The reaction CoCp(CO)2 → Co(C5H5)(CO)* + CO (CoCp(CO)2 = dicarbonyl(cyclopentadienyl)cobalt) on non-crystalline Si$_{3}$N$_{4}$ with 4.3 surface NH$_{2}$ and 4.3 surface NH per square nanometer (supercell area 1.16 nm², p$_{gas}$ = 10 Pa) was studied in transition-state theory on rev-vdW-DF2//r²SCAN+rVV10 (remark: this method missed its lab check on sticking probabilities; a spin crossing wasn't calculated; its edge-sharing tetrahedra may be unusually reactive; its electronic state is in doubt; one patch of a glass that a learned potential made; the slab has a lower form; with estimated vibrations), where its log10 of the site-normalised net rate (s⁻¹) at 150 °C, parallel reactions not considered equals -13.5, its log10 of the site-normalised net rate (s⁻¹) at 250 °C, parallel reactions not considered equals -11.3, its log10 of the site-normalised net rate (s⁻¹) at 350 °C, parallel reactions not considered equals -9.8 and its log10 of the site-normalised net rate (s⁻¹) at 450 °C, parallel reactions not considered equals -8.7.